| Crystal | Space group | Method | Result |
|---|---|---|---|
| Y2RuAl4Ge2 | I4/mmm | r²SCAN | imaginary part of the dielectric constant due to interband transitions at 0.5 eV 37; imaginary part of the dielectric constant due to interband transitions at 0.75 eV 30; imaginary part of the dielectric constant due to interband transitions at 1 eV 24; imaginary part of the dielectric constant due to interband transitions at 1.25 eV 20; imaginary part of the dielectric constant due to interband transitions at 1.5 eV 21; imaginary part of the dielectric constant due to interband transitions at 2 eV 13 |
| SrPt2GeSi | P4/nmm | r²SCAN | imaginary part of the dielectric constant due to interband transitions at 3 eV 7.8; imaginary part of the dielectric constant due to interband transitions at 5 eV 6.1 |
| Mg2Pd8In | C2/m | r²SCAN | imaginary part of the dielectric constant due to interband transitions at 3 eV 10; imaginary part of the dielectric constant due to interband transitions at 5 eV 5.4 |
| Al1 Pd1 Y4 Zn2 | R3̄m | r²SCAN | imaginary part of the dielectric constant due to interband transitions at 3 eV 13; imaginary part of the dielectric constant due to interband transitions at 5 eV 6.3 |
| Cu1 Pd2 Ti1 | I4/mmm | r²SCAN | imaginary part of the dielectric constant due to interband transitions at 0.5 eV 3.7; imaginary part of the dielectric constant due to interband transitions at 0.75 eV 8.7; imaginary part of the dielectric constant due to interband transitions at 1 eV 21; imaginary part of the dielectric constant due to interband transitions at 1.25 eV 33; imaginary part of the dielectric constant due to interband transitions at 1.5 eV 34; imaginary part of the dielectric constant due to interband transitions at 2 eV 26 |
| Cu4 Ga3 | R3̄ | r²SCAN | imaginary part of the dielectric constant due to interband transitions at 0.5 eV 93; imaginary part of the dielectric constant due to interband transitions at 0.75 eV 52; imaginary part of the dielectric constant due to interband transitions at 1 eV 47; imaginary part of the dielectric constant due to interband transitions at 1.25 eV 47; imaginary part of the dielectric constant due to interband transitions at 1.5 eV 38; imaginary part of the dielectric constant due to interband transitions at 2 eV 26 |
| Ge3 Mo12 Pt1 | Pmmm | r²SCAN | imaginary part of the dielectric constant due to interband transitions at 0.5 eV 110; imaginary part of the dielectric constant due to interband transitions at 0.75 eV 65; imaginary part of the dielectric constant due to interband transitions at 1 eV 50; imaginary part of the dielectric constant due to interband transitions at 1.25 eV 43; imaginary part of the dielectric constant due to interband transitions at 1.5 eV 45; imaginary part of the dielectric constant due to interband transitions at 2 eV 37 |
| Au1 Co1 La2 | Amm2 | r²SCAN | imaginary part of the dielectric constant due to interband transitions at 0.5 eV 43; imaginary part of the dielectric constant due to interband transitions at 0.75 eV 39; imaginary part of the dielectric constant due to interband transitions at 1 eV 35; imaginary part of the dielectric constant due to interband transitions at 1.25 eV 27; imaginary part of the dielectric constant due to interband transitions at 1.5 eV 26; imaginary part of the dielectric constant due to interband transitions at 2 eV 19 |
| Nb12 Sb3 Ta1 | Pmmm | r²SCAN | imaginary part of the dielectric constant due to interband transitions at 0.5 eV 110; imaginary part of the dielectric constant due to interband transitions at 0.75 eV 79; imaginary part of the dielectric constant due to interband transitions at 1 eV 59; imaginary part of the dielectric constant due to interband transitions at 1.25 eV 48; imaginary part of the dielectric constant due to interband transitions at 1.5 eV 40; imaginary part of the dielectric constant due to interband transitions at 2 eV 27 |
| Co4 Cr1 Mn3 | I4/mmm | r²SCAN | imaginary part of the dielectric constant due to interband transitions at 3 eV 21; imaginary part of the dielectric constant due to interband transitions at 5 eV 7.9 |
| Ge4 Pd3 Rh1 | Pm | r²SCAN | imaginary part of the dielectric constant due to interband transitions at 0.5 eV 48; imaginary part of the dielectric constant due to interband transitions at 0.75 eV 21; imaginary part of the dielectric constant due to interband transitions at 1 eV 21; imaginary part of the dielectric constant due to interband transitions at 1.25 eV 24; imaginary part of the dielectric constant due to interband transitions at 1.5 eV 22; imaginary part of the dielectric constant due to interband transitions at 2 eV 21 |
| LaPd2In | Pmma | r²SCAN | imaginary part of the dielectric constant due to interband transitions at 3 eV 14; imaginary part of the dielectric constant due to interband transitions at 5 eV 7.4 |
| Ta2PtAl | P4mm | r²SCAN | imaginary part of the dielectric constant due to interband transitions at 3 eV 15; imaginary part of the dielectric constant due to interband transitions at 5 eV 12 |
| Ba2 O5 Zr2 | Imma | r²SCAN | imaginary part of the dielectric constant due to interband transitions at 0.5 eV 12; imaginary part of the dielectric constant due to interband transitions at 0.75 eV 5.8; imaginary part of the dielectric constant due to interband transitions at 1 eV 3.7; imaginary part of the dielectric constant due to interband transitions at 1.25 eV 2.4; imaginary part of the dielectric constant due to interband transitions at 1.5 eV 1.4; imaginary part of the dielectric constant due to interband transitions at 2 eV 2.0 |
| Zr4AuInC2 | P-6m2 | r²SCAN | imaginary part of the dielectric constant due to interband transitions at 0.5 eV 47; imaginary part of the dielectric constant due to interband transitions at 0.75 eV 38; imaginary part of the dielectric constant due to interband transitions at 1 eV 33; imaginary part of the dielectric constant due to interband transitions at 1.25 eV 21; imaginary part of the dielectric constant due to interband transitions at 1.5 eV 20; imaginary part of the dielectric constant due to interband transitions at 2 eV 15 |
| BaSrMg2Sn2 | P-3m1 | r²SCAN | imaginary part of the dielectric constant due to interband transitions at 3 eV 13; imaginary part of the dielectric constant due to interband transitions at 5 eV 4.8 |